With r2SCAN+U, we obtain for LiBa4MnW2O12 (space group P3m1) a volume of 13.8 Å³ per atom.
With r2SCAN+rVV10, we obtain for SiO2 (space group I-43m) a G of 25 GPa and a Young's modulus (Y) of 52 GPa. As measured, SiO2 (amorphous, fused quartz) has a shear modulus of 31 GPa (293 K). As measured, SiO2 (amorphous, fused silica) has a Young's modulus of 72.4 GPa (298 K).
Calculations on As2TeS2 (space group C2) with r2SCAN+rVV10 yield a theoretical minimum direct band gap of 1.29 eV.
With r2SCAN, we obtain for the (10-10) surface of Zr2Ti6CrMn6Fe9 (space group R-3m) a surface energy per unit area of 2.36 J m⁻².
With r2SCAN, we obtain for Fe2Ru3Si (space group P-3m1) a bulk elastic modulus of 256 GPa.
With r2SCAN, we obtain for NaAgSe (space group P4/nmm) a crystallographic density Dx of 5.36 g/cm3, an E_hull (compound itself excluded from the hull) of -20 meV per atom and a cohesion energy of 2.90 eV per atom.
With r2SCAN+rVV10, we obtain for NaCdOF (space group P4/mmm) a G of 46 GPa and a Young's modulus (Y) of 120 GPa.
With r2SCAN, we obtain for Zr3NbNi2 (space group Fd-3m) a bulk elastic modulus of 137 GPa.
Calculations on MnZn2As2 (space group P4_2/nmc) with r2SCAN yield a largest atom-resolved magnetic moment of 3.98 μ_B, a magnetisation μ0M of 0.00 T and an energy change from FM to the most stable non-FM ordering of -175 meV per magnetic atom.
Calculations on CsSrRhH6 (space group F-43m) with HSE06 yield a theoretical band-gap energy of 4.03 eV.
Calculations on LaFe2Si2 (space group I4/mmm) with PBEsol yield a bulk elastic modulus of 127 GPa.
Calculations on Sc6CoSb2 (space group P-62m) with PBEsol yield a theoretical band-gap energy of 0.00 eV.
Calculations on Rb2K3Ag4TbCu4F32 (space group P4) (start: r²SCAN) with GW (G0W0@r2SCAN) (remark: 4f levels left out) yield a theoretical band-gap energy of 5.30 eV.
Calculations on BaSbAs2(111) (space group C2/m) with r2SCAN+rVV10 yield a WF of 4.40 eV.
With r2SCAN+rVV10, we obtain for TiCu4As2P2 (space group P2/m) a ΔHf of -0.21 eV per atom.
With r2SCAN+rVV10, we obtain for CrTa8Nb7S8 (space group P4mm) an E_hull (compound itself excluded from the hull) of 39 meV per atom and a DOS(EF) of 0.48 per eV per atom.
Calculations on BaFe2S4 (space group Cccm) with r2SCAN yield a volume of 24.9 Å³ per atom.
With r2SCAN, we obtain for CaZnSnN2 (space group Pnma) a crystallographic density Dx of 5.58 g/cm3, an E_hull (compound itself excluded from the hull) of 91 meV per atom and a cohesion energy of 3.70 eV per atom.
With r2SCAN, we obtain for YNi2C2 (space group Cm) a crystallographic density Dx of 6.46 g/cm3, an E_hull (compound itself excluded from the hull) of 70 meV per atom, a cohesion energy of 6.02 eV per atom and a DOS(EF) of 0.39 per eV per atom.
With revTPSS, we obtain for Sc4PtGa3 (space group Amm2) a volume of 18.9 Å³ per atom.
With r2SCAN, we obtain for SrNbWTe5 (space group Pm) a volume of 30.8 Å³ per atom.
Calculations on monoclinic BiCrO3 with r2SCAN+U yield a magnetic moment per atom of 0.00 μB per atom. When it is measured, the saturation moment per atom is 0.01 μB (in a saturating field, approximate weak net moment of antiferromagnet, below 120 K).
Calculations on ordered K0.5Li0.5MgSb (space group P-3m1) with HSEsol yield a theoretical minimum direct band gap of 2.09 eV, a theoretical fundamental gap including spin–orbit effects of 1.50 eV, a crystallographic density Dx of 3.41 g/cm3 and an E_hull (compound itself excluded from the hull) of 57 meV per atom.
Calculations on Mg4Hf2TaV2N9 (space group C2/m) (double counting: fixed, bands: pbesol, kelvin: 600) with PBEsol+DMFT at 600 K with a fixed double counting yield a smaller of the magnetic-ion shares of the valence and conduction band edge states in DMFT, taken as 0 when no gap exists or a wide band sets it of 0.00 %.